{"compound": "YScCu2Te4", "space_group": "P2/m", "method": "PET-OMat-S (machine-learned potential)", "B0 [GPa]": 42}
{"compound": "Hf2ZnGa3", "space_group": "#166", "method": "vdW-DF2", "mean atomic volume [Å³/atom]": 18.1}
{"compound": "strontium hafnate", "space_group": "#63", "system": "+3% biaxial strain in the (010) plane, other dimensions held", "method": "optPBE-vdW", "strain-induced change in total energy [meV atom⁻¹]": 25.64, "average in-plane normal stress (+ tensile, − compressive) [GPa]": 9.548}
{"compound": "Mg2ZrLi", "space_group": "#123", "system": "on the lattice of Mg2ZrCu", "method": "PBEsol", "electrical resistivity at 300 K [μΩ cm]": 22.7}